Simulation summary

r²SCAN on HSE06 geometries gives an interstitial Ni atom (Niᵢ) in wurtzite GaN (charge +1, spin 1/2, about Cs symmetry, nucleus: Ga with 4 N at 1.93 to 1.95 Å, 3.84 Å from the atom with the most spin) (remark: the isotropic part lacks core polarization; in a test radical the isotropic part was over 25% off the all-electron value) a ⁶⁹Ga isotropic hyperfine coupling of -17.2 MHz and an axial hyperfine coupling constant b of ⁶⁹Ga (with A∥ = a + 2b) of -0.68 MHz.